First-principles data

formula; space group; system; method; Te RMS thermal displacement per Cartesian direction at 298 K from PBEsol [Å]
LiAuTe; F4̄3m, no. 216; element: Te; PBEsol, harmonic; 0.105